Simulation summary

orthorhombic SrCaSn intermetallic (space group Pnma), (100) slab
functional: r2SCAN
surface energy γ: 0.6 J/m²

tetragonal Ho2O2Te (space group I4/mmm), (001) slab
functional: r2SCAN
remark: may be polar
surface energy γ: 1.7 J/m²

MgSe2O5 (space group Pbcn), (111) surface
functional: r2SCAN
surface energy γ: 0.4 J/m²

orthorhombic La3Co2Ga3 intermetallic (space group Cmcm), (021) slab
functional: r2SCAN
surface energy γ: 1.0 J/m²